PBE predicts that rhombohedral Ag₂SnWS₆ (space group R3) has a formation energy of -0.16 eV per atom.
r²SCAN+rVV10 predicts that Li4CoZnIn2 (space group R3m) (remark: doubtful: it includes the strain energy of another functional's geometry) has a formation energy of -0.11 eV per atom.
PBEsol gives monoclinic HfGeSi₂O₈ (space group C2) a formation energy of -2.56 eV per atom.
PBE+D3(BJ) gives trigonal ReVS₃Se (space group P3m1) a formation energy of -0.67 eV per atom.
LDA gives orthorhombic Fe₃CoPt₃Ni₅ (space group Pmm2) (remark: doubtful: it includes the strain energy of another functional's geometry) a formation energy of -0.11 eV per atom.
LDA gives rhombohedral AgBiAsI (space group R3m) a formation energy of -0.17 eV per atom.
PBEsol gives orthorhombic CsRbPdBr₅Cl (space group Imm2) a formation energy of -1.18 eV per atom.
RPBE+D3 gives cubic InB₃P₄ (space group P-43m) a formation energy of 0.01 eV per atom.
MS2 gives PtZn3Se3Te (space group P4/mmm) (remark: doubtful: it includes the strain energy of another functional's geometry) a formation energy of -0.25 eV per atom.
PBE predicts that tetragonal Cs₂PdI₆ (space group I4/mmm) has a formation energy of -0.93 eV per atom.
PBE gives tetragonal ordered AlP₀.₅As₀.₅ (space group P-4m2) a formation energy of -0.55 eV per atom.
LDA gives tetragonal Sn₂NCl (space group P-4m2) (remark: doubtful: it includes the strain energy of another functional's geometry) a formation energy of -0.23 eV per atom.